Neutral V_Al in CaPt2AlGe (P4/nmm) (30-atom host supercell, chemical potentials taken from the elemental phases) was studied in N12 (remark: doubtful: it includes the strain energy of another functional's geometry), where its formation energy equals 2.6 eV.
Neutral V_C in Zr3C2 (R-3m) (35-site supercell, μ_C at the C-rich limit) was studied in PBEsol, where its formation energy equals 2.5 eV.